Calculated properties

With r2SCAN+rVV10, we obtain for Ta(NtBu)(NEt2)3 adsorbed on bare MgO(100) (coverage 0.57 per nm², intact) a shortest nonbonded distance from adsorbate H to surface Mg of 2.46 Å and a largest change in Ta-N bond length on adsorption of -0.012 Å.